DFT results

crystal, system, method, remark, result
hydroxylated α-cristobalite SiO2(101) with 4.9 single silanols per nm², "reaction O-SiMe2(NMe2)* + H2O → O-SiMe(NMe2)(OH)* + CH4 (co-reactant's ligand exchange; following O-H* + SiMe2(NMe2)2 → O-SiMe2(NMe2)* + HNMe2; the grafted Si is bonded to one O of the surface), 1.63 nm² cell", rev-vdW-DF2//r²SCAN+rVV10, r2SCAN+rVV10 missed its lab check on barriers; a higher saddle may lie on the way, activation barrier (from the adsorbed state) 2.28 eV; transition-state energy (relative to the separated reactants) 1.59 eV; reverse barrier (from the adsorbed products) 2.73 eV
pair of neutral Ne and Os atoms in vacuum, "lowest electronic state found, head-on collision, by centre-of-mass energy", scalar-relativistic MP2, "not checked against measurements; lacks spin-orbit coupling, which matters here", distance of closest approach (at 1 eV) 2.130 Å; distance of closest approach (at 3 eV) 1.795 Å; distance of closest approach (at 10 eV) 1.478 Å; distance of closest approach (at 30 eV) 1.218 Å; distance of closest approach (at 100 eV) 0.953 Å